{"formula": "Si0.5Ge0.5(100)-2×1 with 1 ML of H (one on every dimer atom)", "case": "intact adsorbed AlCl3, at a coverage of 0.82/nm²", "xc": "r2SCAN on r2SCAN+rVV10 geometries", "remark": "one random arrangement of the alloy", "ΔE_vac (adsorbate-covered minus adsorbate-free surface) [eV]": 0.78}